We ran r²SCAN+U on perovskite YTiO₃ (Pnma, no. 62) and found that its thermal expansion at 300 K (a) is -0.1 ppm/K, its thermal expansion at 300 K (b) is 15.7 ppm/K and its thermal expansion at 300 K (c) is 13.1 ppm/K.
We ran r²SCAN+rVV10 on α-PbO and found that its thermal expansion at 300 K (a) is 11.9 ppm/K, its thermal expansion at 300 K (b) is 11.9 ppm/K and its thermal expansion at 300 K (c) is 24.0 ppm/K.
When majindeite (Mg₂Mo₃O₈) is calculated with r²SCAN+U, the thermal expansion at 300 K (a) is 5.3 ppm/K, the thermal expansion at 300 K (b) is 5.3 ppm/K and the thermal expansion at 300 K (c) is 6.7 ppm/K.
When D019 Fe3Sn (P63/mmc) is calculated with r2SCAN meta-GGA, the thermal expansion at 300 K (a) is 22.0 ppm/K, the thermal expansion at 300 K (b) is 22.0 ppm/K and the thermal expansion at 300 K (c) is 1.5 ppm/K.
When tetragonal ZrGeSb (P4/nmm, no. 129) is calculated with r2SCAN meta-GGA, the thermal expansion at 300 K (a) is 12.9 ppm/K, the thermal expansion at 300 K (b) is 12.9 ppm/K and the thermal expansion at 300 K (c) is 6.5 ppm/K.
When tetragonal Pd₅AgP (P4/mmm, no. 123) is calculated with r2SCAN meta-GGA, the thermal expansion at 300 K (a) is 12.9 ppm/K, the thermal expansion at 300 K (b) is 12.9 ppm/K and the thermal expansion at 300 K (c) is 13.9 ppm/K.
When tetragonal Cr₃SnN (P-4m2, no. 115) is calculated with r2SCAN meta-GGA, the thermal expansion at 300 K (a) is 9.5 ppm/K, the thermal expansion at 300 K (b) is 9.5 ppm/K and the thermal expansion at 300 K (c) is 14.8 ppm/K.
When TiTaC2 (P4/mmm) is calculated with r2SCAN meta-GGA, the thermal expansion at 300 K (a) is 5.8 ppm/K, the thermal expansion at 300 K (b) is 5.8 ppm/K and the thermal expansion at 300 K (c) is 5.6 ppm/K.
When tetragonal Mn₇Pd₉ (I4/mmm, no. 139) is calculated with r2SCAN meta-GGA, the thermal expansion at 300 K (a) is 16.7 ppm/K, the thermal expansion at 300 K (b) is 16.7 ppm/K and the thermal expansion at 300 K (c) is 5.0 ppm/K.
When rhombohedral Sr₃CaIrO₆ (R-3c, no. 167) is calculated with r2SCAN meta-GGA, the thermal expansion at 300 K (a) is 12.4 ppm/K, the thermal expansion at 300 K (b) is 12.4 ppm/K and the thermal expansion at 300 K (c) is 10.8 ppm/K.
When orthorhombic BaFe₂O₄ (Cmc2₁, no. 36) is calculated with r²SCAN+U, the thermal expansion at 300 K (a) is 14.2 ppm/K, the thermal expansion at 300 K (b) is 5.6 ppm/K and the thermal expansion at 300 K (c) is 8.5 ppm/K.
When tetragonal Y₂Mo₂O₇ (I4₁/a, no. 88) is calculated with r²SCAN+U, the thermal expansion at 300 K (a) is 8.7 ppm/K, the thermal expansion at 300 K (b) is 8.7 ppm/K and the thermal expansion at 300 K (c) is 11.4 ppm/K.
We ran r²SCAN+U on BaCr2O4 (Pmmn) and found that its thermal expansion at 300 K (a) is 5.0 ppm/K, its thermal expansion at 300 K (b) is 8.2 ppm/K and its thermal expansion at 300 K (c) is 6.5 ppm/K.
We ran r2SCAN meta-GGA on tetragonal SrPd₂Si₂ (I4/mmm, no. 139) and found that its thermal expansion at 300 K (a) is 19.6 ppm/K, its thermal expansion at 300 K (b) is 19.6 ppm/K and its thermal expansion at 300 K (c) is 1.6 ppm/K.
When tetragonal ordered Sn₀.₇₅Ge₀.₂₅ (P-4m2, no. 115) is calculated with r2SCAN meta-GGA, the thermal expansion at 300 K (a) is 6.9 ppm/K, the thermal expansion at 300 K (b) is 6.9 ppm/K and the thermal expansion at 300 K (c) is 6.4 ppm/K.
When triclinic Mg₂V₂O₇ (P-1, no. 2) is calculated with r2SCAN meta-GGA, the thermal expansion at 300 K (a) is -0.3 ppm/K, the thermal expansion at 300 K (b) is 11.4 ppm/K and the thermal expansion at 300 K (c) is 25.0 ppm/K.